DFT results

When a cobalt–aluminum defect pair (Coᵢ–Al_{Si}) in c-Si (charge 0, spin 1, about C3v symmetry, nucleus: Si with 4 Si at 2.35 to 2.36 Å, 4.48 Å from the atom with the most spin, mean of 6 alike) is calculated with r²SCAN on HSE06 geometries, the local spin population from Voronoi analysis is 0.011 electrons.
When oxygen-site sulfur in alpha-quartz SiO₂ in P3₂21, #154 (charge +1, spin 1/2, about C1 symmetry, nucleus: Si with 3 O at 1.58 to 1.59 Å and 1 S at 2.17 Å, 2.17 Å from the atom with the most spin, mean of 2 alike) is calculated with PBEsol on HSE06 geometries, the local spin population from Voronoi analysis is -0.002 electrons.
We ran HSE06 hybrid DFT on hafnium-site cobalt in monoclinic HfO₂ (charge +2, spin 3/2, about C1 symmetry, nucleus: Co with 6 O at 1.84 to 1.97 Å, part of the defect and with the most spin) (remark: a lower, rearranged state exists; the ground state is unsure) and found that its local spin population from Voronoi analysis is 1.090 electrons, its s contribution to the site's PAW-sphere spin magnetisation is 0.003 electrons, its p-projected spin magnetization within the atom's PAW sphere is 0.008 electrons and its integrated d spin density inside the atomic PAW sphere is 1.067 electrons.
When a silicon–carbon divacancy (V_{Si}–V_{C}) in 4H-SiC (4H polytype, charge -3, spin 1/2, on the hexagonal site of C and the quasi-cubic site of Si, about Cs symmetry, nucleus: Si with 3 C at 1.87 to 1.90 Å, with the most spin) is calculated with PBEsol on HSE06 geometries, the local spin population from Voronoi analysis is 0.325 electrons.
When nitrogen-site arsenic in beta-Si₃N₄ (charge +1, spin 1/2, on the N site with 3 Si at a mean 1.73 Å, about C3h symmetry, nucleus: Si with 4 N at 1.72 to 1.74 Å, 4.39 Å from the atom with the most spin, mean of 6 alike) is calculated with r²SCAN on HSE06 geometries (remark: this charge is never the stable one), the local spin population from Voronoi analysis is 0.001 electrons.